Simulation summary

PET-OMat-S (machine-learned potential) predicts that Sn₂HfGeN₄ (#8) (+1.5% uniaxial strain along [100]) has a strain-induced change in total energy of 1.500 meV per atom and a uniaxial stress σ (positive in tension) of 2.007 GPa.
rigid-ion Morse (force field) predicts that barium zincate (#152) (+1.5% biaxial strain in the (0001) plane) has a strain-induced change in total energy of 2.609 meV per atom and a mean in-plane normal stress in the tension-positive convention of 1.625 GPa.
PET-OMat-S (machine-learned potential) predicts that TiTaNb₄N₆ (#156) (+2.25% shear strain between [0001] and [1-100]) has a strain-induced change in total energy of 3.055 meV per atom and a shear stress of 4.069 GPa.
MACE-MPA-0 (machine-learned potential) predicts that corundum-type titanium(III) oxide (+2% biaxial strain in the (10-10) plane, other dimensions held) has a strain-induced change in total energy of 10.76 meV per atom and a mean in-plane normal stress in the tension-positive convention of 7.756 GPa.
DFT-PBEsol predicts that ordered Si₀.₅Ge₀.₅ (#166) (+1.5% biaxial strain in the (0001) plane) has a strain-induced change in total energy of 5.640 meV per atom and a mean in-plane normal stress in the tension-positive convention of 2.745 GPa.
SevenNet-0 (machine-learned potential) gives rock-salt sodium bromide (#225) (+2% uniaxial strain along [001]) a strain-induced change in total energy of 0.983 meV per atom and a uniaxial stress σ (positive in tension) of 0.552 GPa.
MACE-MPA-0 (machine-learned potential) predicts that Cr₃FeO₆ (#146) (-3% biaxial strain in the (0001) plane, other dimensions held) has a strain-induced change in total energy of 23.56 meV per atom and a mean in-plane normal stress in the tension-positive convention of -15.02 GPa.
PET-MAD-S 1.6 (machine-learned potential) predicts that ordered NbW₀.₅Mo₀.₅ (#35) (+0.8% uniaxial strain along [100]) has a strain-induced change in total energy of 0.647 meV per atom and a uniaxial stress σ (positive in tension) of 1.524 GPa.
PET-MAD-S 1.6 (machine-learned potential) gives Sr2PtPd3As4 (Cm) (-1.2% biaxial strain in the (001) plane) a strain-induced change in total energy of 2.700 meV per atom and a mean in-plane normal stress in the tension-positive convention of -1.732 GPa.
PET-OMat-S (machine-learned potential) predicts that ZnRuP₂ (#160) (+2.4% biaxial strain in the (0001) plane) has a strain-induced change in total energy of 8.000 meV per atom and a mean in-plane normal stress in the tension-positive convention of 3.028 GPa.
SevenNet-l3i5+D3(BJ) (machine-learned potential) predicts that Al3NP2 (P3m1) (+3% biaxial strain in the (0001) plane) has a strain-induced change in total energy of 15.14 meV per atom and a mean in-plane normal stress in the tension-positive convention of 4.965 GPa.
DFT-PBE predicts that ReO3-type tungsten(VI) oxide (+2.4% uniaxial strain along [111], other dimensions held) has a strain-induced change in total energy of 7.810 meV per atom and a uniaxial stress σ (positive in tension) of 7.539 GPa.
BLYP predicts that Ga₃AsSb₂ (#44) (-0.5% uniaxial strain along [010]) has a strain-induced change in total energy of 0.178 meV per atom and a uniaxial stress σ (positive in tension) of -0.372 GPa.
rev-vdW-DF2 gives SnZnS₂ (#160) (+2.4% biaxial strain in the (0001) plane) a strain-induced change in total energy of 8.510 meV per atom.
PET-OMat-S (machine-learned potential) predicts that pyrite-type CdS₂ (#205) (+3% uniaxial strain along [111]) has a strain-induced change in total energy of 3.922 meV per atom and a uniaxial stress σ (positive in tension) of 1.906 GPa.
PET-OMat-S (machine-learned potential) gives ordered Zr₀.₂₅Ti₀.₇₅O₂ (#71) (+2% biaxial strain in the (001) plane) a strain-induced change in total energy of 15.18 meV per atom and a mean in-plane normal stress in the tension-positive convention of 10.34 GPa.
DFT-PBEsol gives MgCdZn2O4 (Cm) (-3% uniaxial strain along [010]) a strain-induced change in total energy of 3.783 meV per atom and a uniaxial stress σ (positive in tension) of -3.088 GPa.
DFT-PBEsol predicts that sodium lanthanum titanate (#121) (+1.2% biaxial strain in the (001) plane) has a strain-induced change in total energy of 3.067 meV per atom and a mean in-plane normal stress in the tension-positive convention of 3.754 GPa.
DFT-PBEsol predicts that Na₂Zn₂SiSe (#99) (-3% biaxial strain in the (001) plane) has a strain-induced change in total energy of 11.91 meV per atom and a mean in-plane normal stress in the tension-positive convention of -2.971 GPa.
MACE-MPA-0 (machine-learned potential) predicts that Pt₄GeV (#187) (+2.4% biaxial strain in the (0001) plane, other dimensions held) has a strain-induced change in total energy of 24.94 meV per atom and a mean in-plane normal stress in the tension-positive convention of 10.04 GPa.
MACE-MPA-0+D3(BJ) (machine-learned potential) gives Cs₃ZnCl₅ (#140) (-1.5% uniaxial strain along [110]) a strain-induced change in total energy of 0.372 meV per atom and a uniaxial stress σ (positive in tension) of -0.234 GPa.
DFT-PBE gives Cs₂LaTa₂O₈ (#123) (-0.8% uniaxial strain along [100]) a strain-induced change in total energy of 0.681 meV per atom and a uniaxial stress σ (positive in tension) of -1.394 GPa.
DFT-PBE gives Ba₂HgZnO₄ (#3) (+1.5% biaxial strain in the (100) plane) a strain-induced change in total energy of 2.338 meV per atom and a mean in-plane normal stress in the tension-positive convention of 1.423 GPa.
Tersoff (force field) gives ordered Si₀.₂₅Ge₀.₇₅ (#187) (+1% uniaxial strain along [1-100]) a strain-induced change in total energy of 0.987 meV per atom and a uniaxial stress σ (positive in tension) of 1.440 GPa.
rigid-ion Morse (force field) predicts that BaSrZr₂O₆ (#123) (+1.6% uniaxial strain along [001]) has a strain-induced change in total energy of 3.930 meV per atom and a uniaxial stress σ (positive in tension) of 5.238 GPa.
MACE-MPA-0 (machine-learned potential) gives Li₃Fe₃PdO₈ (#166) (+1.6% biaxial strain in the (0001) plane) a strain-induced change in total energy of 5.086 meV per atom and a mean in-plane normal stress in the tension-positive convention of 4.804 GPa.
SevenNet-l3i5+D3(BJ) (machine-learned potential) gives ZnAl2SnO6 (P-3m1) (+2% biaxial strain in the (0001) plane, other dimensions held) a strain-induced change in total energy of 10.93 meV per atom and a mean in-plane normal stress in the tension-positive convention of 7.476 GPa.
DFT (r2SCAN) predicts that zinc-blende indium arsenide (#216) (+0.75% biaxial strain in the (110) plane) has a strain-induced change in total energy of 1.096 meV per atom and a mean in-plane normal stress in the tension-positive convention of 0.779 GPa.
MACE-MPA-0 (machine-learned potential) predicts that B27 titanium monosilicide (+2.4% uniaxial strain along [001]) has a strain-induced change in total energy of 6.033 meV per atom and a uniaxial stress σ (positive in tension) of 5.446 GPa.
MACE-MPA-0 (machine-learned potential) predicts that Mg₂GeO₂S₂ (#8) (+2.4% biaxial strain in the (001) plane, other dimensions held) has a strain-induced change in total energy of 7.332 meV per atom and a mean in-plane normal stress in the tension-positive convention of 2.929 GPa.
PET-OMat-S (machine-learned potential) predicts that Mo₃Ir (#223) (-1.5% biaxial strain in the (110) plane) has a strain-induced change in total energy of 7.466 meV per atom and a mean in-plane normal stress in the tension-positive convention of -5.267 GPa.
PBE+D3(BJ) gives Mo4S7Se (Pm) (-4.5% biaxial strain in the (001) plane) a strain-induced change in total energy of 66.74 meV per atom and a mean in-plane normal stress in the tension-positive convention of -14.44 GPa.